According to DFT (r2SCAN), PdAsP (P2₁3) has an energy of formation of -0.37 eV per atom.
At the r2SCAN+D4 level, AuTe₂Cl (Cmcm) shows an energy of formation of -0.30 eV per atom.